Computed values

crystal & space group & system & method & remark & result & experiment \\
\hline
C6N6S3 & P21/m & - & rVV10 & - & average distance from the S site to its 2 nearest neighbors 1.867 angstrom & - \\
Ba2CdB2O6 & R-3m & - & vdW-DF-cx & - & conduction-band effective mass 0.42 mₑ & - \\
LaRhNiSnSb & P4/nmm, #129 & -2% biaxial strain in the (100) plane & r2SCAN & - & volume 20.2 A^3/atom & - \\
MgB$_{2}$GeO$_{6}$ & R$\bar{3}$, #148 & +1.5% shear strain between [1-100] and [0001] & TM & - & calculated E$_{g}$ 4.66 eV & - \\
ordered NiBr$_{0.5}$Cl$_{1.5}$ & P$\bar{1}$, #2 & P-1 order with 43% unlike pairs & SevenNet-0 (machine-learned potential) & doubtful: it includes the strain energy of another functional's geometry & energy measured from that of the P1 ordering with an unlike-pair fraction of 50% -2.468 meV atom⁻¹ & - \\
In$_{2}$CS & I$\bar{4}$2d, #122 & +3% uniaxial strain along [110] & HSE06 & - & ⟨ε$_{⊥}$⟩ -0.908 % & - \\
BaO & P6$_{3}$mc, #186 & - & DD-RSH-CAM & - & calculated E$_{g}$ 4.76 eV & BaO (Fm-3m): band gap 3.8 eV \\
UAsS & P4/nmm & - & r2SCAN & doubtful & elastic stiffness coefficient c$_{44}$ 54.68 GPa; Poisson's ratio from the Hill-averaged bulk and shear moduli 0.229; longitudinal sound velocity v$_{l}$ (polycrystalline) 4.270 km/s; speed of sound (shear waves, polycrystal) 2.531 km/s; θ$_{D}$ from elastic constants 300.3 K & - \\
Fe2Pt3Al & Cmmm & spins ferromagnetic & PBEsol & - & volume 13.7 A^3/atom & - \\
Cr$_{6}$FeNi$_{5}$ & Immm, #71 & - & SCAN+rVV10 & - & magnetization M 1.82 μB per atom & - \\
MnPt$_{9}$Au$_{2}$ & P4/mmm, #123 & -0.75% biaxial strain in the (100) plane & PBEsol & - & lattice parameter c 11.75 angstrom; crystallographic density D$_{x}$ 20.25 g/cm3; mean nearest-neighbour distance 2.736 angstrom; shortest Mn nearest-neighbour distance 2.695 angstrom; distance from Mn to its farthest first-shell neighbor 2.774 angstrom; strain along the (100) plane normal 1.022 % & - \\
NaBaTiBiO6 & F-43m & - & rMS-RPBEl & - & calculated lowest direct band-gap energy E$_{dir}$ 0.758 eV & - \\
Bi$_{2}$InO$_{4}$F & C2/m, #12 & +1.6% biaxial strain in the (001) plane & MACE-MPA-0 (machine-learned potential) & - & volume 14.8 A^3/atom & - \\
C$_{22}$H$_{18}$Cl$_{2}$N$_{2}$Pd & P$\bar{1}$, #2 & at 4 GPa & HSE06+D3(BJ) & - & calculated lowest direct band-gap energy E$_{dir}$ 3.618 eV & - \\
Fe$_{5}$CoNi & Cm, #8 & - & WC & - & mean density of states in a window of roughly ±0.2 eV centred on E$_{F}$ 0.887 states/eV per atom; spin polarisation near the Fermi level -55.66 %; largest atomic spin magnetic moment 2.638 μ_B & - \\
C$_{22}$H$_{14}$N$_{2}$ & P2$_{1}$/c, #14 & at 2 GPa & rVV10 & - & directionally averaged hole effective mass (harmonic mean) 1.837 mₑ & - \\
GeHfO3 & R3m & - & HSE06 & - & elastic stiffness coefficient c$_{33}$ 138.0 GPa; elastic stiffness coefficient c$_{44}$ 46.17 GPa; Poisson's ratio from the Hill-averaged bulk and shear moduli 0.326; longitudinal sound velocity v$_{l}$ (polycrystalline) 5.341 km/s; speed of sound (shear waves, polycrystal) 2.712 km/s; θ$_{D}$ from elastic constants 376.1 K & - \\
BaSiO$_{3}$ & P2$_{1}$2$_{1}$2$_{1}$, #19 & -1.2% biaxial strain in the (001) plane & PBEsol & - & calculated E$_{g}$ 4.75 eV & - \\
Ir$_{2}$CoRuSi$_{2}$ & P3m1, #156 & - & HISS & - & calculated E$_{g}$ 0.00 eV & - \\
TaMnGa & I4mm, #107 & - & PBEsol & - & volume 14.1 A^3/atom & - \\
Ni$_{3}$AuIn$_{2}$ & P6/mmm, #191 & - & r2SCAN & - & unit cell dimension a 5.148 angstrom; lattice parameter c 4.354 angstrom; crystallographic density D$_{x}$ 10.02 g/cm3; mean nearest-neighbour distance 2.594 angstrom & - \\
Hf3TiSe5Te3 & P3m1 & +0.8% uniaxial strain along [1-100] & HSE06+D3(BJ) & doubtful & mean density of states in a window of roughly ±0.4 eV centred on E$_{F}$ 0.178 states/eV per atom & - \\
Ba$_{2}$ZrGeO$_{6}$ & P4/mmm, #123 & P4/mmm order with 67% unlike pairs & HSE12 & doubtful: it includes the strain energy of another functional's geometry & ΔE vs. Fm$\bar{3}$m order 33.12 meV atom⁻¹ & - \\
AlB4N5 & I-4 & - & GFN1-xTB (tight binding) & - & elastic stiffness coefficient c$_{13}$ 186.5 GPa; elastic stiffness coefficient c$_{33}$ 534.1 GPa; elastic stiffness coefficient c$_{44}$ 261.2 GPa; Poisson's ratio from the Hill-averaged bulk and shear moduli 0.207; H$_{V}$ (empirical estimate) 32.84 GPa; longitudinal sound velocity v$_{l}$ (polycrystalline) 13.19 km/s & - \\
NbMoW$_{2}$Ru$_{4}$Co$_{8}$ & I4mm, #107 & at 5 GPa & r2SCAN & - & relative volume change -1.635 % & - \\
TaAsSe & P4/nmm, #129 & - & r2SCAN & - & volume 18.6 A^3/atom & - \\
ordered LaAs$_{0.8}$P$_{0.2}$ & I4/mmm, #139 & - & PET-OMat-S (machine-learned potential) & - & volume 29.3 A^3/atom & - \\
Hf$_{3}$Ru$_{4}$Al & R$\bar{3}$m, #166 & - & HSE06 & without LO-TO splitting & top zone-centre optical mode 277 cm^-1 & - \\
MnAlPb & P4/nmm, #129 & on the lattice of MnAlGe & PBEsol & - & mean nearest-neighbour distance 2.449 angstrom; average distance from the Pb site to its 9 nearest neighbors 2.693 angstrom & - \\
GeBi$_{2}$Sb$_{2}$Se$_{7}$ & P$\bar{3}$m1, #164 & - & evGW0@r2SCAN & - & calculated lowest direct band-gap energy E$_{dir}$ 0.451 eV & - \\
Rb$_{2}$NaMnH$_{6}$ & P$\bar{3}$m1, #164 & - & HSE06 & doubtful: it includes the strain energy of another functional's geometry & E$_{form}$ -0.13 eV atom⁻¹ & - \\
NaClF & I4/mmm, #139 & +1.6% biaxial strain in the (110) plane & r2SCAN & - & conduction-band effective mass 1.14 mₑ & - \\